Simulation summary

compound & space group & theory & density of states within about 0.4 eV of the Fermi level [states/eV per atom] \\
\hline
orthorhombic AgIn & Pnma, #62 & HSE12s+SOC & 0.284 \\
rhombohedral AuSn4Sb & R-3m, #166 & r2SCAN+D3(BJ)-ATM & 0.428 \\